## Cs$_2$K$_4$Fe$_2$O$_5$ in C2/m, No. 12
r2SCAN+U results
elastic constant C$_{44}$: 10.8 GPa
elastic constant C$_{55}$: 24.4 GPa
elastic constant C$_{66}$: 16.4 GPa
elastic constant C$_{15}$: 7.7 GPa
elastic constant C$_{25}$: 0.8 GPa
elastic constant C$_{35}$: 2.8 GPa

## W$_2$Pd$_3$Pt$_4$ in C2/m, No. 12
r²SCAN results
elastic constant C$_{46}$: -5.8 GPa

## MnRh$_3$As$_4$ in Pm, No. 6
r²SCAN results
elastic constant C$_{11}$: 215 GPa
elastic constant C$_{12}$: 93.5 GPa
elastic constant C$_{13}$: 93.4 GPa
elastic constant C$_{22}$: 174 GPa
elastic constant C$_{23}$: 70.9 GPa
elastic constant C$_{33}$: 180 GPa

## Na$_3$Br$_2$Cl in Immm, No. 71
r2SCAN+rVV10 results
elastic constant C$_{44}$: 11.7 GPa
elastic constant C$_{55}$: 23.0 GPa
elastic constant C$_{66}$: 11.8 GPa

## Ca2Cu(AsO4)2·2H2O in P21/c
r²SCAN results
elastic constant C$_{46}$: 4.8 GPa

## Sr2CaN in Immm
r2SCAN+rVV10 results
elastic constant C$_{11}$: 64.0 GPa
elastic constant C$_{12}$: 16.3 GPa
elastic constant C$_{13}$: 5.1 GPa
elastic constant C$_{22}$: 69.7 GPa
elastic constant C$_{23}$: 15.8 GPa
elastic constant C$_{33}$: 33.9 GPa

## Sr$_4$O$_3$F$_2$ in C2/m, No. 12
r²SCAN results
elastic constant C$_{46}$: -7.5 GPa

## NiMnIn$_2$O$_6$ in P2$_1$/c, No. 14
r2SCAN+U results
elastic constant C$_{11}$: 336 GPa
elastic constant C$_{12}$: 157 GPa
elastic constant C$_{13}$: 132 GPa
elastic constant C$_{22}$: 381 GPa
elastic constant C$_{23}$: 130 GPa
elastic constant C$_{33}$: 237 GPa